formula; symmetry; method; result
triclinic La12Sn5Se28; No. 1; r2SCAN+rVV10; "theoretical density 5.91 g cm⁻³; E_hull (compound itself excluded from the hull) 22 meV atom⁻¹; cohesion energy 4.92 eV/atom"
orthorhombic Ca7PbMg24O32; No. 69; r2SCAN0; "theoretical density 3.94 g cm⁻³; E_hull (compound itself excluded from the hull) 144 meV atom⁻¹"
B2 PdCu; -; DFT-r2SCAN; "theoretical density 10.67 g cm⁻³; cohesion energy 4.12 eV/atom; total density of states (TDOS) at EF 0.554 per eV per atom"
cubic La4PdIn12; No. 229; DFT-r2SCAN; "theoretical density 7.67 g cm⁻³; E_hull (compound itself excluded from the hull) -10 meV atom⁻¹; cohesion energy 3.50 eV/atom; total density of states (TDOS) at EF 0.25 per eV per atom"
tetragonal Gd3V2N6; No. 139; DFT-r2SCAN; "theoretical density 7.94 g cm⁻³; E_hull (compound itself excluded from the hull) -69 meV atom⁻¹; cohesion energy 6.09 eV/atom; total density of states (TDOS) at EF 0.21 per eV per atom"
Zn3Te2Se; Imm2; DFT-r2SCAN; "theoretical density 5.53 g cm⁻³; E_hull (compound itself excluded from the hull) 15 meV atom⁻¹; cohesion energy 2.56 eV/atom"
tetragonal SrAuSi3; No. 107; DFT-r2SCAN; "theoretical density 6.31 g cm⁻³; E_hull (compound itself excluded from the hull) 77 meV atom⁻¹; cohesion energy 4.22 eV/atom; total density of states (TDOS) at EF 0.24 per eV per atom"
monoclinic BaSb2O4; No. 12; r2SCAN+rVV10; "theoretical density 5.10 g cm⁻³; E_hull (compound itself excluded from the hull) 6 meV atom⁻¹; cohesion energy 4.73 eV/atom"